Crystal & System & Method & Remark & Result \\
\hline
surface reaction PO(ads) → O(ads) + P(ads) on Rh(211) & - & r²SCAN+rVV10//rev-vdW-DF2 & the same calculation in rev-vdW-DF2 missed its lab check; the slab's lower magnetic state isn't used & intrinsic activation energy of the surface step, from the adsorbed reactant 1.09 eV \\
the reaction MoO(OH)Cl* → MoO(OH)* + Cl* on Mo/N-terminated β-Mo2N(001) & - & rev-vdW-DF2 & this method missed its lab check & intrinsic activation energy of the surface step, from the adsorbed reactant 0.15 eV \\
reaction SiCl2N(CH3)2* → N(CH3)2* + SiCl2* on Ru/Si-terminated CsCl-type RuSi(110) & - & rev-vdW-DF2 & this method missed its lab check & intrinsic activation energy of the surface step, from the adsorbed reactant 0.99 eV \\
CCHN(ads) → CHC(ads) + N(ads) on NiAl(110) with mixed Al/Ni termination & - & rev-vdW-DF2 & this method missed its lab check & intrinsic activation energy of the surface step, from the adsorbed reactant 1.32 eV \\
the reaction AlCl3F* → AlCl3* + F* on Al-terminated Al3Ta(110) & - & r²SCAN+rVV10//rev-vdW-DF2 & the same calculation in rev-vdW-DF2 missed its lab check & intrinsic activation energy of the surface step, from the adsorbed reactant 0.40 eV \\
SiCl2CH3(ads) → CH3(ads) + SiCl2(ads) on TiSi(210) (Si termination, cell axes b < c < a) & - & rev-vdW-DF2 & this method missed its lab check & intrinsic activation energy of the surface step, from the adsorbed reactant 1.36 eV \\
ALD surface step Rh(CH3C(O)CC(CH3)O)* → Rh* + CH3C(O)CC(CH3)O* on the Al/Rh-terminated RhAl(110) slab & - & rev-vdW-DF2 & this method missed its lab check & intrinsic activation energy of the surface step, from the adsorbed reactant 0.19 eV \\
AlH2F* → AlH2* + F* on Ru(0001) & - & RPBE//rev-vdW-DF2 & - & intrinsic activation energy of the surface step, from the adsorbed reactant 2.07 eV; apparent activation barrier, referenced to the gas-phase reactant -0.85 eV \\
SiH3OH* → SiH2OH* + H* on Mo(111) & - & RPBE//rev-vdW-DF2 & it probably has a faster way to split & intrinsic activation energy of the surface step, from the adsorbed reactant 0.02 eV; apparent activation barrier, referenced to the gas-phase reactant -1.07 eV \\
SiH2CH2CHCH2_ad → SiHCH2CHCH2_ad + H_ad on PtSi (011) (Si-terminated, axes b < a < c) & - & r²SCAN+rVV10//rev-vdW-DF2 & the same calculation in rev-vdW-DF2 missed its lab check & intrinsic activation energy of the surface step, from the adsorbed reactant 0.22 eV \\
reaction Al(acac)(CH3)* → Al(acac)* + CH3* on Ni(111) & acac: acetylacetonate & RPBE//rev-vdW-DF2 & the barrier may be too low, as DFT didn't follow the whole path & intrinsic activation energy of the surface step, from the adsorbed reactant 0.95 eV \\
SiFI2(ads) → SiI2(ads) + F(ads) on CoSi(100) with mixed Co/Si termination & - & rev-vdW-DF2 & this method missed its lab check & intrinsic activation energy of the surface step, from the adsorbed reactant 1.62 eV \\
the reaction Mo((CH3)3CN)2(N(CH3)2)2* → Mo((CH3)3CN)2(N(CH3)2)* + N(CH3)2* on Si-terminated tetragonal MoSi2(112) precovered with 15.7 Si per nm² & 1.65 nm² cell & r²SCAN+rVV10//rev-vdW-DF2 & the same calculation in rev-vdW-DF2 missed its lab check on clean surfaces' barriers; the surface itself rearranges; the layer rearranges into a lower form than its reference; the search may have missed a lower arrangement of the layer; the layer is metastable & intrinsic activation energy of the surface step, from the adsorbed reactant 0.48 eV; apparent activation barrier, referenced to the gas-phase reactant -2.86 eV \\
reaction SiH3Cl* → SiH3* + Cl* on Si-terminated ZrSi2(021) (axes c < a < b) & - & optB88-vdW//rev-vdW-DF2 & the same calculation in rev-vdW-DF2 missed its lab check; DFT didn't follow the whole path & intrinsic activation energy of the surface step, from the adsorbed reactant 0.17 eV; apparent activation barrier, referenced to the gas-phase reactant -0.35 eV \\
elementary step Al(CH3)Cl2* → AlCl2* + CH3* on θ-CuAl2(001) with Al termination & - & optB88-vdW//rev-vdW-DF2 & the same calculation in rev-vdW-DF2 missed its lab check & intrinsic activation energy of the surface step, from the adsorbed reactant 0.79 eV; apparent activation barrier, referenced to the gas-phase reactant -0.95 eV \\
CHOH* → COH* + H* on Cu(111) & - & RPBE//rev-vdW-DF2 & - & intrinsic activation energy of the surface step, from the adsorbed reactant 0.84 eV \\
surface reaction CN(a) → C(a) + N(a) on the Co(0001) facet & - & optB88-vdW//rev-vdW-DF2 & the same calculation in rev-vdW-DF2 missed its lab check & intrinsic activation energy of the surface step, from the adsorbed reactant 1.89 eV \\
the reaction CH3CH2CH2C* → CH2CH2CH2C* + H* on Ir(111) & - & RPBE//rev-vdW-DF2 & - & intrinsic activation energy of the surface step, from the adsorbed reactant 1.10 eV \\
OSiO* → SiO* + O* on the Si-terminated TaSi2(10-12) surface & - & optB88-vdW//rev-vdW-DF2 & the same calculation in rev-vdW-DF2 missed its lab check & intrinsic activation energy of the surface step, from the adsorbed reactant 0.56 eV \\
HCN* → CN* + H* on the Si-terminated NiSi2(111) surface & - & r²SCAN+rVV10//rev-vdW-DF2 & the same calculation in rev-vdW-DF2 missed its lab check & intrinsic activation energy of the surface step, from the adsorbed reactant 0.77 eV; apparent activation barrier, referenced to the gas-phase reactant -0.12 eV \\
SiH3N(CH3)2* → N(CH3)2* + SiH3* on Ni-terminated δ-Ni2Si(100) (lattice parameters b < a < c) & - & rev-vdW-DF2 & this method missed its lab check; it probably has a faster way to split & intrinsic activation energy of the surface step, from the adsorbed reactant 0.89 eV; apparent activation barrier, referenced to the gas-phase reactant -1.37 eV \\
CCCCC dissociation into CCC and C2 on the Si-terminated (011) surface of MnP-type RhSi (lattice axes b < a < c) & - & rev-vdW-DF2 & this method missed its lab check; a much lower path may exist & intrinsic activation energy of the surface step, from the adsorbed reactant 1.77 eV \\
W(OH)F4* fragmentation step giving WF4* + OH* on an W(110) slab & - & rev-vdW-DF2 & this method missed its lab check & intrinsic activation energy of the surface step, from the adsorbed reactant 0.13 eV \\
the reaction CHC* → CH* + C* on Si-terminated HfSi(210) (axes b < c < a) & - & optB88-vdW//rev-vdW-DF2 & the same calculation in rev-vdW-DF2 missed its lab check; the surface itself rearranges & intrinsic activation energy of the surface step, from the adsorbed reactant 1.46 eV \\